Bis(cyclopentadienyl)dimethylhafnium adsorbed on a full inhibitor layer of acetic acid (bound by AcOH → C2H3O2* + ½ H2; 6.7 per nm²), less one molecule per cell, on Cu(111) (clean surface) (1.48 nm² cell) was studied in r2SCAN+rVV10, where its shortest distance from the molecule's H to an inhibitor's H equals 2.07 Å, its height of the precursor's Hf above the undisturbed layer's top heavy atom equals 3.2 Å and its net Bader charge of the adsorbed molecule equals 0.01 e.